First-principles data

Compound & Symmetry & Method & Result & experiment \\
\hline
MoWSi₄ & Cmmm, orthorhombic & PET-OMat-S (machine-learned potential) & VRH shear modulus G 159.5 GPa; Hill Young's modulus E_H 381.3 GPa; highest Gamma-point phonon wavenumber of the calculated cell 427.6 cm⁻¹; Hill-averaged Poisson ratio 0.195; v_L (polycrystal) 7.271 km/s; speed of sound (shear waves, polycrystal) 4.474 km/s & - \\
diamond-cubic Ge & Fd3̄m, cubic & PET-OMAD-S (machine-learned potential) & VRH shear modulus G 39.54 GPa; Hill Young's modulus E_H 98.18 GPa; single-crystal elastic constant C11 101.8 GPa; single-crystal elastic constant C12 44.03 GPa; single-crystal elastic constant C44 48.82 GPa; Hill-averaged Poisson ratio 0.241 & shear modulus 56.4 GPa (treated as isotropic solid), Young's modulus 138 GPa, C11 129 GPa (single crystal, 300 K), C12 47.9 GPa (diamond, single crystal), C44 68 GPa (cubic), Poisson's ratio 0.26 (296 K) \\
Cd₂Zn₃S₄Te & R3m, rhombohedral & PET-OMat-S (machine-learned potential) & VRH shear modulus G 20.79 GPa; Hill Young's modulus E_H 55.22 GPa; single-crystal elastic constant C11 78.14 GPa; single-crystal elastic constant C12 39.82 GPa; single-crystal elastic constant C13 34.89 GPa; single-crystal elastic constant C33 109.4 GPa & - \\
HfZrGeSiO₈ & I4̄, tetragonal & MACE-MPA-0 (machine-learned potential) & VRH shear modulus G 90.38 GPa; Hill Young's modulus E_H 238.0 GPa; single-crystal elastic constant C11 387.1 GPa; single-crystal elastic constant C12 158.7 GPa; single-crystal elastic constant C13 143.4 GPa; single-crystal elastic constant C33 300.2 GPa & - \\
HfTiB₄ & Immm, orthorhombic & PET-OMAD-S (machine-learned potential) & VRH shear modulus G 224.2 GPa; Hill Young's modulus E_H 510.5 GPa; highest Gamma-point phonon wavenumber of the calculated cell 829.1 cm⁻¹; mixing energy relative to TiB₂ and HfB₂ in the P6/mmm structure 23.66 meV/atom; Hill-averaged Poisson ratio 0.139; v_L (polycrystal) 8.082 km/s & - \\
InGaSbBi & R3m, rhombohedral & PET-OMat-S (machine-learned potential) & VRH shear modulus G 16.16 GPa; Hill Young's modulus E_H 41.95 GPa; single-crystal elastic constant C11 57.99 GPa; single-crystal elastic constant C12 24.40 GPa; single-crystal elastic constant C13 20.18 GPa; single-crystal elastic constant C33 66.63 GPa & - \\
CsKAs2F12 & P-1 & SevenNet-l3i5 (machine-learned potential) & VRH shear modulus G 5.10 GPa; Hill Young's modulus E_H 13.64 GPa & - \\
KNa2Cl3 & Immm & PET-OMat-S (machine-learned potential) & VRH shear modulus G 11.07 GPa; Hill Young's modulus E_H 27.97 GPa; Hill-averaged Poisson ratio 0.263; v_L (polycrystal) 4.141 km/s; speed of sound (shear waves, polycrystal) 2.347 km/s; Debye temperature (elastic) 261.1 K & - \\
Pt₂GeSi & P2₁/m, monoclinic & PET-OMat-S (machine-learned potential) & VRH shear modulus G 50.19 GPa; Hill Young's modulus E_H 135.8 GPa & - \\
Cs₃KF₄ & Pm3̄m, cubic & PBEsol & VRH shear modulus G 11.60 GPa; Hill Young's modulus E_H 30.38 GPa; highest Gamma-point phonon wavenumber of the calculated cell 160.3 cm⁻¹; Hill-averaged Poisson ratio 0.309; v_L (polycrystal) 3.132 km/s; speed of sound (shear waves, polycrystal) 1.647 km/s & - \\
In₆N₅P & P3m1, trigonal & GFN1-xTB (tight binding) & VRH shear modulus G 23.89 GPa; Hill Young's modulus E_H 64.40 GPa; single-crystal elastic constant C11 103.6 GPa; single-crystal elastic constant C12 51.94 GPa; single-crystal elastic constant C13 50.61 GPa; single-crystal elastic constant C33 124.2 GPa & - \\
FeCo2Ni3 & C2/m & MEAM (force field) & VRH shear modulus G 89.78 GPa; Hill Young's modulus E_H 236.5 GPa; Hill-averaged Poisson ratio 0.317; v_L (polycrystal) 6.223 km/s; speed of sound (shear waves, polycrystal) 3.219 km/s; Debye temperature (elastic) 479.9 K & - \\